Simulation summary

According to WC, CsRbHCl (R3m) (remark: doubtful) has a hole effective mass (harmonic mean over directions) of 5.060 mₑ.
According to rVV10, AuPS2 (Cm) has a hole effective mass (harmonic mean over directions) of 0.846 mₑ, a G_Hill of 18.48 GPa, a Young's modulus E in the Hill approximation of 47.03 GPa and a Poisson's ratio (Hill) of 0.272.
According to DFT-r2SCAN, NaHgSbO4 (I-4) has a hole effective mass (harmonic mean over directions) of 4.281 mₑ.
According to DFT-r2SCAN, RbKO (R-3m) (remark: doubtful) has a hole effective mass (harmonic mean over directions) of 3.802 mₑ.